First-principles data

With ωB97X-D3(BJ), we obtain for gaseous Nb(O)Et3⁻ (doublet, anion of: triethyloxoniobium) a lowest Hirshfeld spin population on one ethyl ligand of 0.05 and a highest Hirshfeld spin population on one ethyl ligand of 0.07. With LAK on r2SCAN geometries, we obtain for a Ga atom (bonded to 4 O at 1.81 to 1.85 Å) (the 3rd highest in coupling of 3 such) in a-GaZnO (Ga:Zn = 5:1) (melt-quench model no. 6, without defects) (remark: such values missed their lab check; a learned potential made the glass) a quadrupole coupling C_Q of ⁷¹Ga of -13.9 MHz. Calculations on the gas-phase dissociation Sb(SiMe3)Cl2 → SbCl2 + SiMe3 with CCSD(T)//ωB97X-D3(BJ) (remark: not checked against measurements) yield a bond dissociation energy at 0 K of 2.54 eV. Calculations on a surface N atom (bonded to H and Si, and to Si of the adsorbate; donating an H bond to N; 0.1 Å below the adsorbate-free surface's top heavy atom) beside the adsorbed product of the step N-H* + SiH2Cl2 → N-SiH2Cl* + HCl on Si(100)-(2×1) with every dimer capped by one NH2 and one H, the NH2 groups aligned on one side of the row (surface coverage 0.85 nm⁻²) with r2SCAN+rVV10 (remark: the product may have lower forms) yield a bond length N-H of 1.02 Å, a bond length N-Si of 1.75 Å, a bond length N-Si (to the adsorbate) of 1.69 Å and a hydrogen-bond length from H to its acceptor (donated to N) of 2.33 Å.